DFT results

According to DFT-PBEsol, iridium triarsenide (Im3̄, no. 204) has a C33 of 276 GPa, a C44 of 84.7 GPa and a C66 of 84.7 GPa.